DFT-HSE06 gives an O vacancy near the interface of amorphous SiO2 on β-Ga2O3(-201) (1.2 Å into the β-Ga2O3 from interface 2, at a site bonded to 3 Ga + 1 Si) (remark: one site in one model; not converged with the cell's size; this method missed its lab check) a transition level above valence band of β-Ga2O3 (+2/0) of 3.35 eV, a transition level below conduction band of β-Ga2O3 (+2/0) of 0.84 eV, a transition level above valence band of amorphous SiO2 (+2/0) of 3.72 eV and a transition level below conduction band of amorphous SiO2 (+2/0) of 3.75 eV. HISS gives a V_O–NH complex near the a-Al₂O₃/β-Ga₂O₃(2̄01) interface (1.1 Å from interface 1 on the amorphous Al₂O₃ side) (remark: one site in one model; a metastable level in HSE06; the passivant doesn't stay bonded at the defect; its depth differs with its charge; the same calculation in HSE06 missed its lab check) a transition level above valence band of β-Ga2O3 (+2/+1) of 1.90 eV.